First-principles data

Q: What does WC give for a (11-20) film of AlB2 (about 8 Å thick)?
A: The calculated E_gap is 0.00 eV.

Task: estimate the LDA result for aluminum tantalum oxide (AlTaO4) (C2/m).
Answer: calculated width of the largest electronic gap close to EF 3.946 eV and calculated energy gap between occupied and unoccupied states 3.946 eV

Q: What does PET-OMAD-S (machine-learned potential) give for the (110) surface of Ru2GaAl (P4/mmm) (6.3 Å film)?
A: The E_surf is 2.04 J m⁻².

Q: What does GGA-PBEsol give for Al3InP2O10 (P1)?
A: The calculated E_gap is 3.61 eV.